Computed values

compound; space group; system; functional; remark; result
fluorosilicate glass (SiOF) with 7% F (modelled as Si36F8O68); -; reaction Si-F + H2S → Si-SH + HF of one molecule with one Si-F bond, at one 1.58 Å bond picked for a low transition state and for a low product, with the attacked Si bonded to 1 F and 3 O, and the leaving F to 1 Si; PBE0-D3(BJ) on r2SCAN+rVV10 geometries; the glass is a bond-switching model; "theoretical gamma-point energy gap of the simulation cell before exposure to the molecule 8.45 eV; theoretical supercell band gap at Γ with the unreacted molecule nearby 6.02 eV; theoretical Γ-point band gap of the cell at the transition state 8.14 eV; theoretical band gap Eg of the simulation cell (Γ point, product) 6.75 eV"
gaseous tmeda; -; name: tetramethylethylenediamine; binary-encounter-Bethe (BEB) theory on G0W0 levels//ωB97X-D3(BJ); not checked against measurements; "10 eV total electron ionisation (EI) cross-section 0.504 Å²; 12 eV total electron ionisation (EI) cross-section 1.14 Å²; 15 eV total electron ionisation (EI) cross-section 3.15 Å²; 20 eV total electron ionisation (EI) cross-section 8.12 Å²; 30 eV total electron ionisation (EI) cross-section 15.6 Å²; 50 eV total electron ionisation (EI) cross-section 21.8 Å²"
Al(EtCp)Cl adsorbed on Al/Ru-terminated RuAl(110); -; -; rev-vdW-DF2; "an adsorbate's ring lies on the surface, and has nearly left its metal; some starts fell apart, so it may be short-lived"; "shortest Al–Ru bond length between adsorbate and surface 2.50 Å; shortest aluminum-aluminum bond from adsorbate to surface 2.60 Å; shortest C–Ru bond length between adsorbate and surface 2.23 Å; shortest C–Al bond length between adsorbate and surface 2.37 Å; length of the longest C-C bond within the adsorbed species 1.53 Å; intramolecular Al–C bond length of the adsorbed species 2.18 Å"
outward N diffusion at CoSi(100) (Co/Si termination); -; N coverage 1.3 nm⁻², lowest-energy subsurface site (depth ≤ 2.15 Å) → lowest-energy adsorption site; r2SCAN+rVV10 on rescaled rev-vdW-DF2 geometries; "not checked against measurements; the slab may have a lower magnetic state"; energy barrier for the entire pathway, neglecting zero-point vibrational energy 0.75 eV
zinc-blende indium phosphide; F-43m; Ir_In, charge +2, atom: In with 4 P at 2.54 to 2.66 Å, 4.1 Å from the defect; HSE06 ΔSCF on r2SCAN geometries; "such values missed their lab check, which had only other elements; one k-point can split like atoms by about 0.3 eV"; ΔBE(In 3d) vs. defect-free bulk 0.45 eV
tungsten interstitial in amorphous Ni50Zr50; -; optimized from starting points in the largest free-volume pockets, avg. over sites; RPBE on r2SCAN geometries; "not checked against measurements; a learned potential made the glass"; "solution energy with bulk tungsten as the reference state 1.16 eV; solution energy at the saddle point of the lowest-barrier hop, relative to bulk W 2.29 eV"
reaction CH4* → CH3* + H* on Si-terminated IrSi(011) (axes b < a < c) precovered with 8.9 CH3 per nm²; -; in-plane cell area 1.57 nm²; rev-vdW-DF2; "this method missed its lab check on clean surfaces' barriers; the layer has a lower arrangement that the search missed; counts from the reactant's rearranged layer; the top may be too high, as its layer is in a higher form than the reactant's"; "transition-state energy relative to the separately adsorbed products 1.40 eV; apparent activation barrier, referenced to the gas-phase reactant 1.77 eV; change in apparent activation energy relative to the clean surface, both measured from the gas phase 0.86 eV"
F-43m ZnSe containing 6.9×10²⁰ cm⁻³ of P_Se defects (3.12% of Se sites); -; neutral dopants in a periodic supercell, undoped r2SCAN lattice parameters, without SOC; LAK on r2SCAN geometries; the same calculation in HSE06 missed its lab check; "theoretical shift in band-gap energy when the undoped host is given as many holes, balanced by a uniform negative background charge 0.013 eV; absorption-edge upshift ΔE (undoped host + jellium, same hole concentration p) 0.282 eV; m*_opt (undoped host + jellium, same hole concentration) 0.721 m0; unscreened plasma energy of the pristine host with as many holes and a uniform compensating background charge 1.15 eV"